compound & space group & system & theory & remark & result \\
\hline
bixbyite In2O3 & - & Zn(In)–H(i) center, charge +1, spin 1/2, on the In site with 6 O at a mean 2.19 Å, about C1 symmetry, nucleus: O with 4 In at 2.14 to 2.29 Å, 2.66 Å from the atom with the most spin & r²SCAN on HSE06 geometries & in a test radical the isotropic part was over 25% off the all-electron value & ¹⁷O isotropic hyperfine coupling constant -18.2 MHz; anisotropic ¹⁷O hyperfine coupling constant b (A∥ = a + 2b) -21.2 MHz \\
gaseous Sb(NMe2)⁻ & - & doublet, anion of: (dimethylamido)antimony & ωB97X-D3(BJ) & - & ZPE 2.194 eV \\
an adlayer of atomic N on Co(0001) & - & 0.85 nm² cell & rev-vdW-DF2 & - & work function at a coverage of 9.4 per nm² 6.26 eV; Bader net charge per adsorbed species (mean) at 9.4/nm² -0.77 e; work function at a coverage of 10.6 per nm² 6.35 eV; Bader net charge per adsorbed species (mean) at 10.6/nm² -0.74 e; work function at a coverage of 11.8 per nm² 6.43 eV; Bader net charge per adsorbed species (mean) at 11.8/nm² -0.72 e \\
amorphous Ru35Si65 & - & melt-quenched & r²SCAN on PBEsol geometries & a learned potential made the glass & electronic density of states at the Fermi energy 0.23 states/(eV atom) \\
Al-N bond-breaking step in wet etching of AlN (modeled by the Al(OH)2(H2O)-NHAl(OH)2(H2O) cluster) by liquid water & - & 3 further explicit waters, in pure water, hydrolysis & ωB97M-V/C-PCM//B3LYP-D4 & this method missed its lab check; the metal has fewer neighbors than in many solids, so may react far more easily than its film; the metal may hold too few waters; ωB97M-V's barriers on metals are below measured ones; forms with a further bridge, which can be much lower, were left out & activation free energy at 25 °C (largest rise from the reactants or any earlier minimum) 58.1 kJ/mol; log10 of the Eyring rate constant per bond (s⁻¹) in pure water at 25 °C 2.6 \\
gaseous Hf(EtCp)(NMe2)2⁺ & - & singlet, rearranged, cation of: bis(dimethylamido)(ethylcyclopentadienyl)hafnium & ωB97X-D3(BJ) & - & ZPE 8.374 eV \\
SiH2(NMe2)2 adsorbed on hydroxylated monoclinic ZrO2(-111), with 4.5 bridging OH per nm² & - & coverage 0.75 per nm², intact & HSE06-D3//r²SCAN+rVV10 & not checked against measurements; a bond of the surface opens & adsorption energy, negative when adsorption is favourable -2.20 eV \\
amorphous InGaZnO4 of low density (5.53 g/cm³) & - & O atom (bonded to 1 In, 1 Ga and 1 Zn; 2.77 Å from the defect) at interstitial H (charge -1; as a hydroxyl; nearest metals Ga at 2.4 Å, In at 2.6 Å, In at 2.7 Å, Ga at 2.7 Å and Ga at 2.9 Å) & DFT-r2SCAN & not checked against measurements; a learned potential made the glass; metals trap two of the electrons, and in HSE06 such forms are almost never as stable as charge +1; without the cell's charged background, about 0.2 eV higher per unit of positive charge; with the core hole its sign may differ & O 1s BE shift (initial state only) vs. mean O BE of the defect-free film -0.12 eV; initial-state chemical shift of the O 1s XPS binding energy from the same atom's defect-free value -0.18 eV \\
dissociative electron attachment to gas-phase In(SiCl3)Cl2 yielding In(SiCl3)Cl⁻ + Cl & - & - & r²SCAN-D4//ωB97X-D3(BJ) & not checked against measurements & 0 K thermochemical limit for the reaction 0.64 eV \\
the gas-phase ion-pair formation e⁻ + AlBr3(PMe3) → AlBr2(PMe3)⁺ + Br⁻ + e⁻ & - & - & r²SCAN-D4//ωB97X-D3(BJ) & not checked against measurements & 0 K thermochemical limit for the reaction 6.84 eV \\
wurtzite AlN alloyed with Zn and Si at 8.33% and 8.33% of the cation sites, respectively & - & (0001) film at 0% biaxial strain, one quasi-random Al40Zn4Si4N48 cell & DFT-PBEsol & the same calculation in HSE06 missed its lab check & computed VBM–CBM gap (counting any defect levels) 3.2 eV \\
HfN & No. 225 & shear displacement of 1/2[110] across the (001) slip plane & PBEsol on r²SCAN geometries & not checked against measurements & γ_usf with in-plane atomic positions held fixed and relaxation along the plane normal 2573 mJ/m² \\
nitrogen substituting for oxygen in amorphous indium zinc oxide with In:Zn = 1:1 & - & mean over sites & HISS & a learned potential made the glass; not checked against measurements, and a related check on crystals missed; a single hole may be bound too weakly & effective correlation energy U 0.25 eV \\
wurtzite polymorph of ZnS & - & stress-free & r²SCAN+rVV10 & - & average volume per cation 38.74 Å^3; lattice parameter ratio c/a 1.642; average internal structural parameter u 0.3740 \\
CCO on Ir(111) with 3.9 preadsorbed CO per nm² & - & 1.03 nm² cell & rev-vdW-DF2 & - & q_Bader(ads) -0.30 e; adsorbate-induced work function change -0.06 eV; highest-frequency harmonic mode of the adsorbate 2081 cm⁻¹ \\
monoclinic HfO2 & - & point defect B(Hf), in its lowest form at each charge & DFT-HSE06 & the supercell may bias an open shell's anisotropy; not checked against measurements & lowest principal elastic dipole moment at charge 0 (positive sign: defect expands the lattice) -1.3 eV; intermediate eigenvalue of the elastic dipole tensor in charge state 0 (positive for lattice expansion) 3.1 eV; largest principal value of the elastic dipole tensor in charge state 0 (positive for lattice expansion) 4.5 eV \\